Simulation summary

r²SCAN run on amorphous indium gallium zinc oxide with an atomic ratio of In:Ga:Zn = 2:1:3, Zn atom (bonded to 4 O at 1.94 to 2.01 Å), pristine structure from quench run 2 (remark: such values missed their lab check; a learned potential made the glass; the sign means little, as η is near 1) finished: quadrupole coupling C_Q of ⁶⁷Zn = 11.4 MHz, field-gradient asymmetry η = 1
RPBE on rescaled rev-vdW-DF2 geometries run on Sb_Al defect 4.3 Å beneath the Al/Rh-terminated (110) surface of RhAl (remark: the same calculation in rev-vdW-DF2 missed its lab check on pure metals) finished: substitution energy (Sb taken from gaseous SbH3 minus 3/2 H2, Al returned to solid Al) = 1.75 eV
PW6B95-D3(BJ)//ωB97X-D3(BJ) run on insertion reaction GeH4 + GeH2 → GeH3GeH3 in the gas phase finished: reaction enthalpy at 298 K = -184.6 kJ/mol
rev-vdW-DF2//r2SCAN+rVV10 run on AlEt3 adsorbed on α-quartz SiO2(0001) with 9.7 geminal silanols per nm², associative (non-dissociative) adsorption at 0.70 nm⁻² (remark: the same calculation in r2SCAN+rVV10 missed its lab check; counts from the monomer, though the vapour can be largely dimers) finished: adsorption energy (negative if bound) = -0.97 eV
r2SCAN+rVV10 run on polar orthorhombic (Pca21) Hf0.5Zr0.5O2 with La on 6.25% of the cation sites and compensating vacancies on 1.56% of the O sites, clamped to the polar phase's (001) plane at -1% biaxial strain, in its own lowest orientation, one quasi-random Hf15Zr15La2O63 cell finished: effective coordination number of La = 6.5, mean bond length of La = 2.387 Å, effective coordination number of Hf = 6.7, mean bond length of Hf = 2.126 Å, effective coordination number of Zr = 6.6, mean bond length of Zr = 2.134 Å
rev-vdW-DF2 run on H2 adsorbed on the H-precovered (5.2 nm⁻²), Ni/Si-terminated NiSi(111) surface, A = 1.16 nm² (remark: this method missed its lab check on clean surfaces; the search may have missed a lower arrangement of the layer; it binds differently on the clean surface) finished: change in adsorption energy from the clean surface (positive if weaker) = -0.01 eV
r2SCAN ΔSCF on r2SCAN+rVV10 geometries run on uncovered (111) face of iridium, surface Ir atom (bonded to 9 Ir, and to Hf of the adsorbate; 0.1 Å above the adsorbate-free surface's top heavy atom) beside the adsorbed product of the step Hf(NMe2)4 → Hf(NMe2)3* + NMe2*, surface coverage 0.98 nm⁻² (remark: its lab check passed, but had no case like this; the product may have lower forms) finished: core-level Ir 4f7/2 binding energy (from the Fermi level, calibrated to one measured line) = 60.37 eV, core-level Ir 4f7/2 binding-energy shift (relative to the substrate's own line) = -0.44 eV, initial-state part of the Ir 4f7/2 shift (relative to the substrate's own line) = -0.58 eV, final-state (screening) part of the Ir 4f7/2 shift (relative to the substrate's own line) = 0.14 eV
r2SCAN with a full core hole run on a-Ga2O3, O atom (neighbours Ga at 1.87 Å (which has 4 O), Ga at 1.91 Å (4 O), Ga at 1.93 Å (5 O); 2.3 Å from the defect) at an O vacancy (charge +2; the missing O was bonded to 3 Ga; nearest metals Ga at 2.0 Å, Ga at 2.1 Å, Ga at 2.7 Å, Ga at 3.0 Å and Ga at 3.0 Å) (remark: such values missed their lab check; a learned potential made the glass) finished: shift of the onset of the O K-edge absorption (relative to the same atom without the defect) = 0.50 eV, shift of the centroid of the O K-edge absorption (relative to the same atom without the defect) = 0.13 eV
ωB97M-V/SMD//B3LYP-D4 run on the first transition state in the aqueous cleavage of the Sn-N bond of Sn(OH)3-NHSn(OH)3 (a cluster model of the oxidised surface of a nitride of Sn) by HF2⁻, 3 further explicit waters, etchant at 1 mol/L, a path on which the metal first binds the new group; at this point: Sn-F forms and H transfer finished: Sn-N Wiberg bond order (bond to the leaving group) = 0.45, intrinsic atomic orbital charge on the central Sn = 1.93 e, intrinsic atomic orbital charge on the leaving N = -0.95 e, Sn-F Wiberg bond order (forming bond) = 0.18
HSE06 run on normal spinel MgAl2O4, hafnium atom occupying an aluminum lattice site (HfAl), each chemical potential set to the energy per atom of the pure element (remark: a lower state may be missing; a hybrid suits this metal reservoir poorly; not checked against measurements) finished: formation energy with Fermi level in mid gap = -0.01 eV, most stable charge with Fermi level in mid gap = 1 e, formation energy with Fermi level at valence band top (charge +1) = -3.60 eV, formation energy with Fermi level at valence band top (charge 0) = 2.69 eV, formation energy with Fermi level at valence band top (charge -1) = 9.66 eV
r²SCAN run on cubic diamond (C), nitrogen-vacancy (NV) center (NC–VC), lowest-energy structure taken separately for each charge finished: lowest principal value of the elastic dipole (positive if it expands the crystal) (charge +1, Fermi level at the valence band top) = -7.0 eV, middle principal value of the elastic dipole (positive if it expands the crystal) (charge +1, Fermi level at the valence band top) = -7.0 eV, highest principal value of the elastic dipole (positive if it expands the crystal) (charge +1, Fermi level at the valence band top) = 11.9 eV
transition-state theory on r2SCAN+rVV10 run on amorphous Si3N4 with 4.3×10¹⁴ cm⁻² NH2 and 4.3×10¹⁴ cm⁻² NH, reaction PH2(tBu) → C4H10P* + H* (by P-H scission, with the H going to the surface's N, opening one of the surface's Si-N bonds; PH2(tBu) = (tert-butyl)phosphine), surface cell area 1.16 nm², p = 10 Pa (remark: this method missed its lab check on sticking probabilities; its edge-sharing tetrahedra may be unusually reactive; one patch of a glass that a learned potential made; the slab has a lower form) finished: Arrhenius activation energy of the reaction from the adsorbed state (250 °C) = 1.81 eV, log10 of the prefactor of the reaction from the adsorbed state in s⁻¹ (250 °C) = 11.4, log10 of the rate constant of the reaction from the adsorbed state in s⁻¹ (250 °C) = -6.1, log10 of the reverse rate constant in s⁻¹ (250 °C) = 4.0, log10 of the forward rate per site in s⁻¹, ignoring the reverse reaction (250 °C) = -13.8